Mo$_3$S$_2$Se$_4$ (P$\bar{3}$m1, #164) / LDA (VWN) / theoretical band gap: 0.00 eV
Cd2HgZnSe4 (P3m1) / r²SCAN / theoretical band gap: 0.54 eV